- tetragonal strontium iron silver phosphide (SrFeAgP) in P4/nmm, no. 129: DFT (r2SCAN) V_zz at the Sr nucleus -5.26 ×10²¹ V/m², η_Q(Sr) 0.01, magnitude of C_Q(Sr) 38.8 MHz, highest pure quadrupole resonance frequency of strontium 6.46 MHz, V_zz at the Fe nucleus 0.79 ×10²¹ V/m², η_Q(Fe) 0.00
- monoclinic CrNpOSe2 in C2/m, no. 12: DFT (r2SCAN) V_zz at the O nucleus 3.29 ×10²¹ V/m², η_Q(O) 0.22, magnitude of C_Q(O) 2.03 MHz, highest pure quadrupole resonance frequency of oxygen 0.604 MHz
- orthorhombic Ni3Cu3Zn2 intermetallic in Pmmm, no. 47: DFT (r2SCAN) V_zz at the Zn nucleus 1.02 ×10²¹ V/m², η_Q(Zn) 0.55, magnitude of C_Q(Zn) 3.00 MHz, highest pure quadrupole resonance frequency of zinc 0.854 MHz
- Ti2Co5SiB2 in P4/mbm: DFT (r2SCAN) V_zz at the Ti nucleus 3.36 ×10²¹ V/m², η_Q(Ti) 0.10, magnitude of C_Q(Ti) 20.1 MHz, highest pure quadrupole resonance frequency of titanium 4.30 MHz, V_zz at the Si nucleus 2.18 ×10²¹ V/m², η_Q(Si) 0.00